When Sc substituting for Ti (site 1 of 2) in Ba2SrTi3O9 in Pm (1 in 6) is calculated with r2SCAN, the cell spin magnetic moment is 0.988 Bohr magnetons and the maximum spin magnetic moment on a single atom is 0.080 Bohr magnetons.

We ran r2SCAN on a V_Cl⁰ center (next to 3 Y) in a sheet of Cl2 Y1 Zr1 (36-atom cell, chemical potentials of the pure elements) (remark: doubtful: it includes the strain energy of another functional's geometry) and found that its defect formation enthalpy ΔHf is 3.7 eV.

We ran r2SCAN on a (10-10)-oriented hexagonal Pt1 Te1 surface in P6₃/mmc, no. 194 (7.3 Å slab) and found that its work function Φ is 4.6 eV.

We ran r2SCAN on monoclinic ordered Zr₀.₅Ti₀.₅SiGe in P2, no. 3 and found that its formation enthalpy is -0.5 eV per atom.

When orthorhombic In1 N3 Sc2 in Immm, no. 71 is calculated with r2SCAN, the calculated widest DOS gap near the Fermi level EF is 1.546 eV and the calculated occupied-unoccupied gap is 1.546 eV.

When a B_C center (site 1 of 4) in trigonal ordered Sn₀.₂₅Si₀.₇₅C in P3m1, no. 156 (ε_biaxial = -1.5%, strain plane (0001) in the ordered-cell basis, doping level 1/16) is calculated with optB88-vdW, the calculated widest DOS gap near the Fermi level EF is 1.048 eV and the calculated occupied-unoccupied gap is 0.000 eV.

We ran r2SCAN+D3(BJ)+SOC on zinc blende GaAs in F-43m, no. 216 and found that its calculated Eg is 0.4 eV. In the lab, it shows a band gap of 1.43 eV (sphalerite, at Γ).

We ran r2SCAN on a (110)-oriented tetragonal ordered Hf₀.₅Ti₀.₅N surface in P4/mmm, no. 123 (8.8 Å slab) and found that its work function Φ is 2.1 eV.